Calculated properties

| compound | case | theory | remark | result |
|---|---|---|---|---|
| the gas-phase reaction SnMe2(OH)2 → SnMe2(OH) + OH | - | a collision-limit estimate on ωB97M(2)//PBE0-D3(BJ) | not checked against measurements | upper bound on log10(k∞/s⁻¹) at 200 °C -26.4; upper bound on log10(k∞/s⁻¹) at 300 °C -18.6; upper bound on log10(k∞/s⁻¹) at 400 °C -13.2 |
| gas-phase reaction SiMeCl3 → SiMeCl2 + Cl | - | a collision-limit estimate on ωB97M(2)//PBE0-D3(BJ) | not checked against measurements | upper bound on log10(k∞/s⁻¹) at 200 °C -34.2; upper bound on log10(k∞/s⁻¹) at 300 °C -25.2; upper bound on log10(k∞/s⁻¹) at 400 °C -18.9 |
| the gas-phase reaction YCl3(SMe2) → YCl3 + Me2S | - | a collision-limit estimate on r2SCAN-D4//PBE0-D3(BJ) | not checked against measurements | upper bound on log10(k∞/s⁻¹) at 200 °C 4.2; upper bound on log10(k∞/s⁻¹) at 300 °C 6.6; upper bound on log10(k∞/s⁻¹) at 400 °C 8.3 |
| gas-phase reaction [Cu(OAc)]2 → 2 Cu(OAc) | - | a collision-limit estimate on r2SCAN-D4//PBE0-D3(BJ) | not checked against measurements | upper bound on log10(k∞/s⁻¹) at 200 °C -25.8; upper bound on log10(k∞/s⁻¹) at 300 °C -17.8; upper bound on log10(k∞/s⁻¹) at 400 °C -12.2 |
| the gas-phase reaction Si(SiCl3)(NMe2)3 → Si(NMe2)3 + SiCl3 | - | a collision-limit estimate on CCSD(T)//PBE0-D3(BJ) | not checked against measurements | upper bound on log10(k∞/s⁻¹) at 200 °C -18.7; upper bound on log10(k∞/s⁻¹) at 300 °C -11.9; upper bound on log10(k∞/s⁻¹) at 400 °C -7.1 |
| the gas-phase reaction LaCl3(OH2) → LaCl3 + H2O | - | a collision-limit estimate on ωB97M-V//PBE0-D3(BJ) | not checked against measurements | upper bound on log10(k∞/s⁻¹) at 200 °C 6.1; upper bound on log10(k∞/s⁻¹) at 300 °C 7.9; upper bound on log10(k∞/s⁻¹) at 400 °C 9.2 |
| gas-phase reaction Zn(OH) → Zn + OH | - | a collision-limit estimate on ωB97M-V//PBE0-D3(BJ) | not checked against measurements | upper bound on log10(k∞/s⁻¹) at 200 °C -4.4; upper bound on log10(k∞/s⁻¹) at 300 °C -1.1; upper bound on log10(k∞/s⁻¹) at 400 °C 1.3 |
| gas-phase reaction BH2I → BHI + H | - | a collision-limit estimate on r2SCAN-D4//PBE0-D3(BJ) | not checked against measurements | upper bound on log10(k∞/s⁻¹) at 200 °C -28.5; upper bound on log10(k∞/s⁻¹) at 300 °C -20.6; upper bound on log10(k∞/s⁻¹) at 400 °C -15.0 |
| gas-phase reaction PEt → P + Et | - | a collision-limit estimate on r2SCAN-D4//PBE0-D3(BJ) | not checked against measurements | upper bound on log10(k∞/s⁻¹) at 200 °C -10.6; upper bound on log10(k∞/s⁻¹) at 300 °C -5.8; upper bound on log10(k∞/s⁻¹) at 400 °C -2.5 |
| gas-phase reaction SbPhCl2 → SbCl2 + Ph | - | a collision-limit estimate on CCSD(T)//PBE0-D3(BJ) | not checked against measurements | upper bound on log10(k∞/s⁻¹) at 200 °C -12.7; upper bound on log10(k∞/s⁻¹) at 300 °C -7.1; upper bound on log10(k∞/s⁻¹) at 400 °C -3.2 |
| gas-phase reaction PMe2F → PMe2 + F | - | a collision-limit estimate on PBE0-D3(BJ) | not checked against measurements | upper bound on log10(k∞/s⁻¹) at 200 °C -36.0; upper bound on log10(k∞/s⁻¹) at 300 °C -26.7; upper bound on log10(k∞/s⁻¹) at 400 °C -20.2 |
| gas-phase reaction BH2(SMe) → BH2 + SMe | - | a collision-limit estimate on PBE0-D3(BJ) | not checked against measurements | upper bound on log10(k∞/s⁻¹) at 200 °C -32.8; upper bound on log10(k∞/s⁻¹) at 300 °C -23.9; upper bound on log10(k∞/s⁻¹) at 400 °C -17.6 |
| gas-phase reaction AlCl2(NH2) → AlCl2 + NH2 | - | a collision-limit estimate on CCSD(T)//PBE0-D3(BJ) | not checked against measurements | upper bound on log10(k∞/s⁻¹) at 200 °C -31.1; upper bound on log10(k∞/s⁻¹) at 300 °C -22.5; upper bound on log10(k∞/s⁻¹) at 400 °C -16.5 |
| the gas-phase reaction [Zn(SiH3)2]2 → 2 Zn(SiH3)2 | - | a collision-limit estimate on CCSD(T)//PBE0-D3(BJ) | not checked against measurements; at the collision or kT/h limit | upper bound on log10(k∞/s⁻¹) at 400 °C 13.1 |
| the gas-phase reaction ScCl2I → ScCl2 + I | - | a collision-limit estimate on ωB97M(2)//PBE0-D3(BJ) | not checked against measurements | upper bound on log10(k∞/s⁻¹) at 200 °C -22.4; upper bound on log10(k∞/s⁻¹) at 300 °C -15.7; upper bound on log10(k∞/s⁻¹) at 400 °C -10.9 |
| gas-phase reaction AlMeCl2(AsH3) → AlMeCl2 + AsH3 | - | a collision-limit estimate on ωB97M-V//PBE0-D3(BJ) | not checked against measurements; at the collision or kT/h limit | upper bound on log10(k∞/s⁻¹) at 400 °C 13.1 |
| gas-phase reaction SbBr2 → SbBr + Br | - | a collision-limit estimate on PBE0-D3(BJ) | not checked against measurements | upper bound on log10(k∞/s⁻¹) at 200 °C -14.0; upper bound on log10(k∞/s⁻¹) at 300 °C -8.9; upper bound on log10(k∞/s⁻¹) at 400 °C -5.3 |
| gas-phase reaction RuBr3 → RuBr2 + Br | - | a collision-limit estimate on r2SCAN-D4//PBE0-D3(BJ) | not checked against measurements; spin-orbit coupling is treated only roughly | upper bound on log10(k∞/s⁻¹) at 200 °C -10.6; upper bound on log10(k∞/s⁻¹) at 300 °C -6.1; upper bound on log10(k∞/s⁻¹) at 400 °C -2.9 |
| gas-phase reaction Si(OMe)3(SH) → Si(OMe)3 + SH | - | a collision-limit estimate on ωB97M(2)//PBE0-D3(BJ) | not checked against measurements | upper bound on log10(k∞/s⁻¹) at 200 °C -27.3; upper bound on log10(k∞/s⁻¹) at 300 °C -19.5; upper bound on log10(k∞/s⁻¹) at 400 °C -14.0 |
| gas-phase reaction Sb(vinyl)3 → Sb(vinyl)2 + vinyl | - | a collision-limit estimate on r2SCAN-D4//PBE0-D3(BJ) | not checked against measurements | upper bound on log10(k∞/s⁻¹) at 200 °C -7.3; upper bound on log10(k∞/s⁻¹) at 300 °C -2.7; upper bound on log10(k∞/s⁻¹) at 400 °C 0.4 |
| gas-phase reaction BiH2Cl → BiH2 + Cl | - | a collision-limit estimate on PBE0-D3(BJ) | not checked against measurements | upper bound on log10(k∞/s⁻¹) at 200 °C -16.9; upper bound on log10(k∞/s⁻¹) at 300 °C -11.2; upper bound on log10(k∞/s⁻¹) at 400 °C -7.2 |
| gas-phase reaction Ta(NEt)(OMe)3 → Ta(NEt)(OMe)2 + OMe | - | a collision-limit estimate on CCSD(T)//PBE0-D3(BJ) | not checked against measurements | upper bound on log10(k∞/s⁻¹) at 200 °C -33.0; upper bound on log10(k∞/s⁻¹) at 300 °C -23.8; upper bound on log10(k∞/s⁻¹) at 400 °C -17.3 |
| gas-phase reaction TaCl5(AsH3) → TaCl5 + AsH3 | - | a collision-limit estimate on r2SCAN-D4//PBE0-D3(BJ) | not checked against measurements; at the collision or kT/h limit | upper bound on log10(k∞/s⁻¹) at 200 °C 13.0; upper bound on log10(k∞/s⁻¹) at 300 °C 13.1 |
| gas-phase reaction Zr(NH2)(NMe2)3 → Zr(NMe2)3 + NH2 | - | a collision-limit estimate on CCSD(T)//PBE0-D3(BJ) | not checked against measurements | upper bound on log10(k∞/s⁻¹) at 200 °C -28.3; upper bound on log10(k∞/s⁻¹) at 300 °C -20.4; upper bound on log10(k∞/s⁻¹) at 400 °C -14.9 |
| the gas-phase reaction B(SH)3 → B(SH)2 + SH | - | a collision-limit estimate on ωB97M(2)//PBE0-D3(BJ) | not checked against measurements | upper bound on log10(k∞/s⁻¹) at 200 °C -28.7; upper bound on log10(k∞/s⁻¹) at 300 °C -20.5; upper bound on log10(k∞/s⁻¹) at 400 °C -14.8 |
| the gas-phase reaction TaMe3 → TaMe2 + Me | - | a collision-limit estimate on ωB97M-V//PBE0-D3(BJ) | not checked against measurements; spin-contaminated; a ground state's spin is unsure | upper bound on log10(k∞/s⁻¹) at 200 °C -16.8; upper bound on log10(k∞/s⁻¹) at 300 °C -10.9; upper bound on log10(k∞/s⁻¹) at 400 °C -6.7 |
| gas-phase reaction Cr(triaz)3 → Cr(triaz)2 + triaz | triaz: 1,3-diisopropyltriazenido | a collision-limit estimate on ωB97M-V//PBE0-D3(BJ) | not checked against measurements | upper bound on log10(k∞/s⁻¹) at 200 °C -8.8; upper bound on log10(k∞/s⁻¹) at 300 °C -3.3; upper bound on log10(k∞/s⁻¹) at 400 °C 0.5 |
| gas-phase reaction Pd(guan)2 → Pd(guan) + guan | guan: N,N'-diisopropyl-2-dimethylamidoguanidinato | a collision-limit estimate on r2SCAN-D4//PBE0-D3(BJ) | not checked against measurements | upper bound on log10(k∞/s⁻¹) at 200 °C -14.8; upper bound on log10(k∞/s⁻¹) at 300 °C -8.3; upper bound on log10(k∞/s⁻¹) at 400 °C -3.7 |
| gas-phase reaction TaEt5 → TaEt4 + Et | - | a collision-limit estimate on ωB97M-V//PBE0-D3(BJ) | not checked against measurements | upper bound on log10(k∞/s⁻¹) at 200 °C -2.5; upper bound on log10(k∞/s⁻¹) at 300 °C 1.5; upper bound on log10(k∞/s⁻¹) at 400 °C 4.4 |
| gas-phase reaction Ni(nacnac)2 → Ni(nacnac) + nacnac | nacnac: N,N'-dimethyl-2,4-pentanediiminato | a collision-limit estimate on PBE0-D3(BJ) | not checked against measurements | upper bound on log10(k∞/s⁻¹) at 200 °C -18.5; upper bound on log10(k∞/s⁻¹) at 300 °C -11.6; upper bound on log10(k∞/s⁻¹) at 400 °C -6.8 |
| gas-phase reaction InBr3(OMe2) → InBr3 + Me2O | - | a collision-limit estimate on ωB97M-V//PBE0-D3(BJ) | not checked against measurements | upper bound on log10(k∞/s⁻¹) at 200 °C 7.5; upper bound on log10(k∞/s⁻¹) at 300 °C 9.3; upper bound on log10(k∞/s⁻¹) at 400 °C 10.6 |
| gas-phase reaction Sc(guan)3 → Sc(guan)2 + guan | guan: N,N'-diisopropyl-2-dimethylamidoguanidinato | a collision-limit estimate on ωB97M(2)//PBE0-D3(BJ) | not checked against measurements; the functionals disagree widely | upper bound on log10(k∞/s⁻¹) at 200 °C -29.2; upper bound on log10(k∞/s⁻¹) at 300 °C -20.0; upper bound on log10(k∞/s⁻¹) at 400 °C -13.6 |